Simulation summary

Crystal  Space group  Functional  Remark  Result
Ta6CrMn5  Cmmm  r²SCAN  -  worst-axis resistivity scaling figure of merit ρ0 × λ 15.2 ×10⁻¹⁶ Ω m²; spin polarization of the current 0.0 %
monoclinic C₄H₈MnN₂O₆  C2/c  r2SCAN+U+rVV10  -  electron effective mass m* 9.30 m₀
cubic BaSr₃Zn intermetallic  Pm3̄m  r²SCAN  metallic, and in good metals electrons carry most of the heat  B/G ratio 1.48; vl 3.06 km s⁻¹; transverse speed of sound 1.82 km s⁻¹; average acoustic velocity 2.02 km s⁻¹; Debye temperature TD 161 K; glass limit of κ_lat 0.27 W/m-K
triclinic NH₄ZnBP₂O₈  P1̄  r²SCAN  -  effective mass of electrons at an angle of 17° to [11̄1̄] 0.55 m₀; effective mass of electrons at an angle of 20° to [11̄1] 0.58 m₀; effective mass of electrons at an angle of 17° to [111̄] 0.63 m₀